Calculated properties

Task: estimate the LC-ωPBE-D3(BJ)/SMD//B3LYP-D4 with no outer waters result for [Co(C5H7O2)(H2O)4]⁺(aq) + C5H7O2⁻(aq) ⇌ [Co(C5H7O2)2(H2O)2](aq) + 2 H2O (ligand, in any protonation state: acetylacetonate) (remark: the same calculation in ωB97M-V/SMD missed its lab check; the method's mean absolute error on like measurements is 10.4 log units).
Answer: log10 of the binding constant at 25 °C 13.0

Task: estimate the ωB97M-V/SMD//B3LYP-D4 with 12 explicit outer waters result for the displacement of 4 H2O from aqueous [Ga(H2O)6]³⁺ by one C6H12NO4⁻ anion to form [Ga(C6H12NO4)(H2O)2]²⁺ (ligand, in any protonation state: bicinate) (remark: this method missed its lab check; the method's mean absolute error on like measurements is 2.5 log units).
Answer: log10 of the binding constant at 25 °C 11.7 and standard Gibbs energy of reaction at 25 °C -66.9 kJ/mol

Q: What does ωB97M-V/SMD//B3LYP-D4 with 12 explicit outer waters give for the aqueous equilibrium [Ce(C2H3O2)2(H2O)6]⁺ + C2H3O2⁻ ⇌ [Ce(C2H3O2)3(H2O)4] + 2 H2O (ligand, in any protonation state: acetate) (remark: this method missed its lab check; the method's mean absolute error on like measurements is 2.5 log units)?
A: The log10 of the binding constant at 25 °C is 0.9 and the standard Gibbs energy of reaction at 25 °C is -5.0 kJ/mol.

Q: What does r2SCAN-D4/SMD//B3LYP-D4 with no outer waters give for [Ti(H2O)6]³⁺(aq) + C6H5O7³⁻(aq) ⇌ [Ti(C6H6O7)(OH)(H2O)2](aq) + 3 H2O (ligand, in any protonation state: citrate) (remark: the same calculation in ωB97M-V/SMD missed its lab check; the method's mean absolute error on like measurements is 10.1 log units)?
A: The log10 of the binding constant at 25 °C is 35.7.

Task: estimate the PBE0-D3(BJ)/SMD//B3LYP-D4 with no outer waters result for the aqueous-phase ligand exchange equilibrium [Rh(H2O)6]³⁺ + NH2OH ⇄ [Rh(NH2OH)(H2O)5]³⁺ + H2O (ligand, in any protonation state: hydroxylamine) (remark: the same calculation in ωB97M-V/SMD missed its lab check; the method's mean absolute error on like measurements is 10.0 log units).
Answer: log10 of the binding constant at 25 °C 13.3

Task: estimate the PBE0-D3(BJ)/SMD//B3LYP-D4 with 12 explicit outer waters result for the ligand exchange reaction [Mn(H2O)6]³⁺ + H2PO4⁻ → [Mn(H2PO4)(H2O)5]²⁺ + H2O in water (ligand, in any protonation state: phosphate) (remark: the same calculation in ωB97M-V/SMD missed its lab check; the method's mean absolute error on like measurements is 3.3 log units).
Answer: log10 of the binding constant at 25 °C 2.8

Q: What does PBE0-D3(BJ)/SMD//B3LYP-D4 with no outer waters give for the aqueous equilibrium [Cu(NO3)2(H2O)4] + NO3⁻ ⇌ [Cu(NO3)3(H2O)2]⁻ + 2 H2O (ligand, in any protonation state: nitrate) (remark: the same calculation in ωB97M-V/SMD missed its lab check; the method's mean absolute error on like measurements is 10.0 log units)?
A: The log10 of the binding constant at 25 °C is 2.0.

Task: estimate the ωB97M-V/SMD//B3LYP-D4 with no outer waters result for the aqueous equilibrium [Bi(NH2OH)(H2O)7]³⁺ + NH2OH ⇌ [Bi(NH2OH)2(H2O)6]³⁺ + H2O (ligand, in any protonation state: hydroxylamine) (remark: this method missed its lab check; the method's mean absolute error on like measurements is 9.3 log units).
Answer: log10 of the binding constant at 25 °C 2.8 and standard Gibbs energy of reaction at 25 °C -16.2 kJ/mol